Simulation summary

Q: What does r2SCAN+D3(BJ)+SOC give for the (100) surface of Ba3Sr [C2/m] (12.2 Å film)?
A: The vacuum work function is 2.29 eV.

Task: estimate the TM result for a neutral Hf vacancy in HfCoSi [P4/nmm] (24-atom cell).
Answer: average DOS within approximately ±0.4 eV of the Fermi level 0.621 states/eV per atom

Task: estimate the PBEsol result for sulfur on the selenium site (next to 1 Ga and 3 Zn) in AgZn2GaSe4 [Pm] (1 in 16).
Answer: ΔE_sub -0.11 eV

Task: estimate the r2SCAN result for cadmium on the tantalum site (site 1 of 2) in 4Hc-TaSe2 (1 in 12).
Answer: average DOS within approximately ±0.4 eV of the Fermi level 0.579 states/eV per atom

Task: estimate the r2SCAN result for a (110)-oriented surface of Ta4VMo [P4/mmm] (9.0 Å film).
Answer: surface energy 2.63 J/m²

Q: What does WC give for Ba2CrO3F [P4/nmm]?
A: The computed band gap is 0.41 eV.

Task: estimate the r2SCAN result for the (010) surface of MgLa2Co2 [C2/m] (11.4 Å film).
Answer: surface energy 0.88 J/m²

Q: What does PBEsol+DMFT give for a neutral molybdenum-site vacancy (site 4 of 4) in Mo5Cr3N8 [Pmm2] (32-atom cell)?
A: The maximum dynamically screened moment of a d shell in the paramagnetic state is 1.611 μ_B and the largest instantaneous d-electron local moment is 2.343 μ_B.

Task: estimate the MS1 result for Ti3Sn [Cmcm].
Answer: average DOS within approximately ±0.2 eV of the Fermi level 0.912 states/eV per atom

Q: What does HSE06 give for SrCa5SeTe5 [Cm]?
A: The formation energy per atom is -1.90 eV atom⁻¹.

Q: What does LDA give for the (10-10) surface of TiTaC2 [P-3m1] (8.9 Å film) (remark: doubtful: it includes the strain energy of another functional's geometry)?
A: The surface energy is 4.11 J/m².

Task: estimate the PBEsol result for Li substituting for Ag in AgAlS2 [P3m1] (1 in 9).
Answer: ΔE_sub -2.09 eV